At the LDA against the same structure level, B2 LuAu (compare: structure) shows a total energy in the local density approximation minus that of the lower structure in the attempt's report of 12 meV per atom.